Simulation summary

Compound  System  Theory  Remark  Result
NiCl2 adsorbed on Ni-terminated δ-Ni2Si(100) (axes b < a < c) precovered with 3.8 N(CH3)2 per nm²  1.05 nm² cell  rev-vdW-DF2  the surface itself rearranges; the layer rearranges into a higher form than its reference, and a lower one may exist  nearest-neighbour Ni_ads–Si_surf distance 2.27 Å; shortest bond from adsorbate Ni to surface Ni 2.49 Å; nearest-neighbour Cl_ads–Ni_surf distance 2.37 Å; longest intra-adsorbate Ni-Cl bond length 2.33 Å
C on Si's site near the interface of SiO2 on 4H-SiC(11-20)  0.9 Å into the 4H-SiC from interface 1, at a site bonded to 3 C + 1 O  HSE06  one site in one model; shallow levels aren't counted  stable charge state at the VBM of 4H-SiC 0.00 e; q(E_F = E_C), 4H-SiC -1 e